a-InGaZnO4 model prepared by cooling at 270 K/ps, O vacancy (charge +1; the missing O was bonded to 1 In, 1 Ga and 2 Zn; nearest metals Ga at 1.8 Å, In at 2.1 Å, Zn at 2.3 Å, Zn at 2.5 Å and In at 3.6 Å) by DFT (r2SCAN) (remark: not checked against measurements; a learned potential made the glass; this form is never the stable one in HSE06) -> standard deviation of the whole ESR pattern from In, Ga and H hyperfine splittings 90.8 mT, standard deviation of the whole ESR pattern from In, Ga and H hyperfine splittings (without the nucleus that adds most) 57.3 mT, participation ratio of the spin (as a share of a cell of about 170 atoms) 0.054